{"compound": "Tl3SbS4", "space_group": "No. 217", "method": "HSEsol", "calculated band gap [eV]": 1.8}
{"compound": "CsMgSbF6", "space_group": "No. 216", "method": "hybrid DFT (HSE06)", "calculated band gap [eV]": 5.7}
{"compound": "Cs4Ag3F8", "space_group": "No. 139", "method": "DFT (PBE)", "calculated band gap [eV]": 0.2}
{"compound": "Cs3CoO3Br", "space_group": "No. 2", "method": "r2SCAN+U", "calculated band gap [eV]": 1.8}
{"compound": "NaTlF2", "space_group": "No. 57", "method": "hybrid DFT (HSE06)", "calculated band gap [eV]": 4.8}
{"compound": "YAgO2", "space_group": "No. 194", "method": "hybrid DFT (HSE06)", "calculated band gap [eV]": 3.9}
{"compound": "CsZnAsSe4", "space_group": "No. 82", "method": "DFT (r2SCAN)", "calculated band gap [eV]": 1.9}
{"compound": "CsLa2Cl5", "space_group": "No. 140", "method": "HSE06+D3", "calculated band gap [eV]": 0.8}